NbIr [Pmma, orthorhombic], r2SCAN-relaxed structure, b < c < a
functional: DFT (PBEsol)
v_F (Fermi-surface average): 5.16 ×10⁵ m/s

ZrNi4Zn [F-43m, cubic], r2SCAN-optimized geometry
functional: r2SCAN meta-GGA
v_F (Fermi-surface average): 2.89 ×10⁵ m/s

half-Heusler MgNiBi [F-43m], r2SCAN structure
functional: DFT (PBEsol)
v_F (Fermi-surface average): 7.23 ×10⁵ m/s

Ir6Sn5B2 [P-62m], r2SCAN structure
functional: r2SCAN meta-GGA
v_F (Fermi-surface average): 6.14 ×10⁵ m/s

TiRuGe [Ima2], r2SCAN structure, axes c < a < b
functional: r²SCAN+SOC
v_F (Fermi-surface average): 2.50 ×10⁵ m/s

Sc4Ru7Ge6 [Im-3m, cubic], r2SCAN-optimized geometry
functional: DFT (PBEsol)
v_F (Fermi-surface average): 2.29 ×10⁵ m/s

ZrAu4 [Pnma, orthorhombic], r²SCAN geometry, b < a < c setting
functional: r2SCAN meta-GGA
v_F (Fermi-surface average): 5.50 ×10⁵ m/s

NbRhSi [Pnma], r2SCAN structure, axes b < a < c
functional: LAK
v_F (Fermi-surface average): 3.22 ×10⁵ m/s

HfCd [P4/nmm], r2SCAN structure
functional: LAK
v_F (Fermi-surface average): 6.97 ×10⁵ m/s

B2 ScCu, r2SCAN-optimized geometry
functional: LAK
v_F (Fermi-surface average): 6.14 ×10⁵ m/s

Pb2Bi2Te5 [P-3m1, trigonal], r2SCAN-optimized geometry
functional: HSE06 hybrid DFT
remark: without dispersion, so weakly bound layers or chains may lie too far apart; its Fermi surface is small, so slight doping could change this greatly; it has a gap, or nearly one, in some functional, so may be no metal; this method found a gap on its coarse mesh, which may be false
v_F (Fermi-surface average): 4.66 ×10⁵ m/s

C15 LaOs2 [Fd-3m], r2SCAN structure
functional: LAK
v_F (Fermi-surface average): 4.05 ×10⁵ m/s

CaCu4P2 [P42/mnm, tetragonal], r2SCAN-optimized geometry
functional: DFT (PBEsol)
v_F (Fermi-surface average): 5.73 ×10⁵ m/s

LiCu2Sn [P63/mmc, hexagonal], r2SCAN-optimized geometry
functional: LAK
v_F (Fermi-surface average): 10.4 ×10⁵ m/s

NbPtSi [Pnma, orthorhombic], r²SCAN geometry, b < a < c setting
functional: r2SCAN meta-GGA
v_F (Fermi-surface average): 3.36 ×10⁵ m/s

C15 LaRh2 [Fd-3m], r2SCAN structure
functional: r²SCAN+SOC
v_F (Fermi-surface average): 4.69 ×10⁵ m/s